{"compound": "HgCu₂CaBa₂O₆", "space_group": "P4/mmm", "method": "Meep, on r²SCAN with the gap of HSE06", "WGP ER (λ = 365 nm) [dB]": 4.4, "wire-grid polarizer transmittance at 365 nm [%]": 71}